Calculated properties

DFT-PBE predicts that CoTe (cobalt(II) telluride) (space group P6$_3$/mmc) (at p = 2 GPa) has a volume of 17.2 Å³/atom.
DFT-PBE predicts that SnAl$_2$ (space group Immm) ((010) biaxial strain, ε = -0.8%) has a volume of 20.6 Å³/atom.